Calculated properties

Within r2SCAN+rVV10, NaPbBrF₂ in I4mm, tetragonal is found to have a formation energy of -2.30 eV per atom.

Within PBE, MgNiMn₂F₈ in P2, monoclinic is found to have a magnetic moment of 0.67 μB per atom.

Within r2SCAN+U, Sr₇Mn₂O₁₁ in I4/mmm, tetragonal is found to have a formation energy of -2.80 eV per atom.

Within optB86b-vdW, TlSbO₃ in R-3, rhombohedral is found to have a formation energy of -1.33 eV per atom.

ScCrFeSi₂ in I-4m2, tetragonal was studied in r2SCAN, where its magnetic moment equals 0.00 μB per atom.

KCaP in F-43m, cubic was studied in r2SCAN+rVV10, where its magnetic moment equals 0.00 μB per atom.

RaAgF₆ in P-1, triclinic was studied in r2SCAN+rVV10, where its energy to give off F2 equals 1.37 eV per molecule and its mass that the first step gives off as F2 equals 4.2 %.

Within PBE, Cs₂Pt in Fm-3m, cubic is found to have a volume of 46.6 Å³ per atom.

Within HSE06, Zr2N2S in P-3m1 is found to have a computed least direct gap of 2.59 eV, a density of 5.59 g/cm³ and an energy above competing phases of 13 meV/atom.

K2NaCoCl6 in C2/m was studied in r2SCAN+rVV10, where its volume equals 23.4 Å³ per atom.

LiMgF₃ in R3c, rhombohedral was studied in r2SCAN, where its shear modulus equals 50 GPa and its Young's modulus equals 125 GPa.

Within r2SCAN+U, La3YFe4O12 in Pm is found to have a largest atomic moment of 3.93 μB, a magnetisation of 0.00 T and a lead of parallel spins over the best other order of -227 meV per magnetic atom.